First-principles data

When a boron vacancy defect in cubic BN [F4̄3m, No. 216] (charge 0, spin 3/2, about Td symmetry, nucleus: N with 4 B at 1.56 to 1.58 Å, 2.45 Å from the atom with the most spin, mean of 12 alike) is calculated with r2SCAN on HSE06 geometries (remark: in a test radical the isotropic part was over 25% off the all-electron value), the isotropic hyperfine parameter A_iso of ¹⁴N is 2.55 MHz and the axial part b of the ¹⁴N hyperfine interaction (A∥ = a_iso + 2b) is 0.91 MHz. When OH-covered am-InGaZnO₄ in a rearranged geometry, with 1.7 × 10¹⁴ OH/cm² replaced by F (1.16 nm^2 surface supercell) is calculated with r2SCAN+rVV10 (remark: one patch of a glass that a learned potential made), the shift of the vacuum level from the unmodified surface, relative to the potential deep in the slab is 0.53 eV. When SiH(CH3)3 adsorbed on Ir(111) precovered with 7.8 CH3 per nm² (1.03 nm² cell) is calculated with r2SCAN+rVV10//rev-vdW-DF2 (remark: the same calculation in rev-vdW-DF2 missed its lab check on clean surfaces), the E_ads (negative if bound) is -0.34 eV. When an isolated pair of neutral Zr and Re atoms (lowest electronic state found, relative to the separate atoms) is calculated with scalar-relativistic r2SCAN (remark: not checked against measurements), the interatomic potential energy U(r) at r = 0.8 Å is 612.7 eV, the interatomic potential energy U(r) at r = 0.9 Å is 365.4 eV and the interatomic potential energy U(r) at r = 1 Å is 218.8 eV. When migration of the hydrogen interstitial in hexagonal Hf [P6₃/mmc, No. 194] (near-isotropic, value for the fastest direction, excluding tunneling, 1 bar H₂ atmosphere, hypothetical dilute solution without compound formation) is calculated with r2SCAN + harmonic transition-state theory (remark: this method missed its lab check on activation energies; beyond the dilute limit, so only a formal value), the log10 P (permeability in atoms/m/s, T = 100 °C) is 18.2, the log10 P (permeability in atoms/m/s, T = 400 °C) is 18.8 and the log10 P (permeability in atoms/m/s, T = 800 °C) is 19.1. When TiN(001)/a-SiO₂/TiN(001) stack with 1.7 excess O nm⁻² and an interstitial N (2.0 Å from the outermost atomic plane of the electrode at interface 1, 8.6×10¹³ cm⁻²) is calculated with LAK (remark: one site in one model; another form of the defect shifts it differently; only its sign was checked against measurements), the change in n-type Schottky barrier height, ΔSBH_n (positive with rising EWF) is 0.25 eV. When the decomposition step of surface-bound cyclic C(CHC)CHCHCHCH to cyclic C(CC)CHCHCHCH plus adsorbed H on Mo(110) is calculated with harmonic transition-state theory on optB88-vdW//rev-vdW-DF2 (remark: the same calculation in rev-vdW-DF2 missed its lab check on barriers), the log10 of the forward rate constant in s⁻¹ at 200 °C is 5.4, the log10 of the forward rate constant in s⁻¹ at 300 °C is 6.8, the log10 of the forward rate constant in s⁻¹ at 400 °C is 7.8 and the log10 of the reverse rate constant in s⁻¹ at 300 °C, per site at unit coverages is 4.5. We ran HSE06-D3(BJ)//r2SCAN+rVV10 with a ωB97M-V cluster correction on the etch step (*N)2SnF2 + HCl(g) → (*N)SnClF2 + *NH (HCl breaking the Sn-N back bond; once the site has reacted with 1 HF; Sn in place of the reacting Si atom; the site also has a dative bond to *NH2) on β-Si₃N₄(0001) (NH₂: 6.0 nm⁻², NH: 6.0 nm⁻²) (supercell cross-section 1.50 nm²) (remark: not checked against measurements) and found that its product energy relative to the separated reactants is -0.10 eV. We ran r2SCAN+rVV10 on tetragonal (P42/nmc) ZrO2 with Ge on 6.25% of the cation sites (clamped to the polar phase's (111) plane at +2% biaxial strain, in its own lowest orientation, one quasi-random Zr30Ge2O64 cell) (remark: the tetragonal cell is distorted, and is tetragonal only on average) and found that its ECN(Ge) is 4.0, its average bond length of Ge is 1.796 Å, its ECN(Zr) is 6.3, its average bond length of Zr is 2.140 Å, its ECN(O) is 3.0 and its average bond length of O is 2.100 Å. We ran DFT-r2SCAN on CsCl-structured OsAl(110) with a thin SiO₂ capping layer made by melt-quenching (layer with 38 atoms nm⁻², mean of 2 structures, cell cross-section 102 Å²) (remark: a learned potential made the layer; the bare face reconstructs in this cell) and found that its mean interatomic distance of bonded Al–O pairs linking added atoms and substrate is 1.86 Å, its mean interatomic distance of bonded Os–O pairs linking added atoms and substrate is 2.23 Å and its mean interatomic distance of bonded Os–Si pairs linking added atoms and substrate is 2.40 Å. When B3-type AlN with cation-site occupancies of 8.33% Zn and 8.33% Si (σ = 0, single SQS configuration, Al₄₀Zn₄Si₄N₄₈) is calculated with HSE06 on r2SCAN+rVV10 geometries (remark: not checked against measurements), the energy relative to the wurtzite phase is 15.4 meV per formula unit. When the gas-phase dissociative ionization e⁻ + Zr(tBu)Cl3 → ZrCl3⁺ + tBu + 2 e⁻ is calculated with r2SCAN-D4//ωB97X-D3(BJ) (remark: not checked against measurements), the reaction threshold energy from thermochemistry at 0 K is 10.20 eV.